First-principles data

## monoclinic Sc₆PtSe₅ [C2/m], (010) surface plane, 11.5 Å film
r²SCAN results
E_surf: 0.86 J m⁻²

## rhombohedral ordered ZnS₀.₁₂₅Te₀.₈₇₅ [R3m], neutral v_Te (site 4 of 7), 48-atom cell
LDA results
remark: doubtful: the cells may differ in a second way, such as a distortion that only some of them made, so their differences needn't come from the stated change
calculated widest gap in the density of states around EF: 0.441 eV
calculated HOMO-LUMO energy gap ΔEHL: 0.441 eV